MgAl2O4 spinel in Fd-3m, C on Al's site
functional: DFT (r2SCAN)
no. of unpaired e⁻ (charge +1): 0.0
no. of unpaired e⁻ (charge 0): 1
no. of unpaired e⁻ (charge -1): 0.0
on-site magnetic moment of C in the 0 charge state, integrated over the PAW sphere: 0.49 μ_B

ZnO (zinc(II) oxide), molybdenum interstitial defect
functional: DFT (r2SCAN)
remark: the spin is unsure; a lower state may be missing; the guest may have taken a host atom's site
no. of unpaired e⁻ (charge +6): 0.0
no. of unpaired e⁻ (charge +5): 1
no. of unpaired e⁻ (charge +4): 2

GaAs (gallium(III) arsenide), molybdenum interstitial defect
functional: DFT (r2SCAN)
remark: the spin is unsure; a lower state may be missing
no. of unpaired e⁻ (charge +2): 2
no. of unpaired e⁻ (charge +1): 1
no. of unpaired e⁻ (charge 0): 0.0
on-site magnetic moment of Mo in the +2 charge state, integrated over the PAW sphere: 1.42 μ_B
on-site magnetic moment of Mo in the +1 charge state, integrated over the PAW sphere: 0.73 μ_B

zinc-blende GaSb in F-43m, N on Sb's site
functional: r2SCAN+rVV10
remark: a lower state may be missing
no. of unpaired e⁻ (charge 0): 0.0

Ge (germanium), substitutional hydrogen dopant
functional: DFT (r2SCAN)
no. of unpaired e⁻ (charge -1): 0.0
no. of unpaired e⁻ (charge -2): 1
no. of unpaired e⁻ (charge -3): 0.0

alpha-quartz germanium oxide in P3_121, hydrogen on the oxygen site
functional: DFT (r2SCAN)
no. of unpaired e⁻ (charge +1): 0.0
no. of unpaired e⁻ (charge 0): 1
no. of unpaired e⁻ (charge -1): 0.0
on-site magnetic moment of H in the 0 charge state, integrated over the PAW sphere: -0.01 μ_B

rhombohedral YOF in R-3m, Ti on Y's site
functional: DFT (r2SCAN)
remark: the spin is unsure
no. of unpaired e⁻ (charge +1): 0.0
no. of unpaired e⁻ (charge 0): 1
no. of unpaired e⁻ (charge -1): 2
on-site magnetic moment of Ti in the 0 charge state, integrated over the PAW sphere: 0.91 μ_B
on-site magnetic moment of Ti in the -1 charge state, integrated over the PAW sphere: 1.68 μ_B

C in Fd-3m, As on C's site
functional: DFT (r2SCAN)
no. of unpaired e⁻ (charge +1): 0.0
no. of unpaired e⁻ (charge 0): 1
on-site magnetic moment of As in the 0 charge state, integrated over the PAW sphere: 0.06 μ_B